{"compound": "La-doped layered hexagonal ZnO with charge-compensating cation vacancies (La on 4.17%, vacancies on 2.08% of cation sites), layers held flat", "system": "zero pressure, one Zn₄₅La₂O₄₈ SQS", "method": "r²SCAN+rVV10", "effective coordination number around Zn": 4.3, "mean bond length at Zn sites [Å]": 2.021, "effective coordination number around La": 4.8, "mean bond length at La sites [Å]": 2.351, "effective coordination number around O": 4.2, "mean bond length at O sites [Å]": 2.025}
{"compound": "sphalerite-structure ZnO:Mn (4.17 at.% of cations)", "system": "zero pressure, one Zn₄₆Mn₂O₄₈ SQS", "method": "r²SCAN+rVV10", "effective coordination number around Zn": 4.0, "mean bond length at Zn sites [Å]": 1.966, "effective coordination number around Mn": 4.0, "mean bond length at Mn sites [Å]": 2.027, "effective coordination number around O": 4.0, "mean bond length at O sites [Å]": 1.968}